DFT results

compound, symmetry, functional, remark, result
Cu3V3Li, "Cmmm, no. 65", HSE06, -, calculated E_gap 0.00 eV
Sn3Pt2CoHf3, "Imm2, no. 44", r²SCAN, the magnetic order is undecided, net magnetization 0.08 μB/atom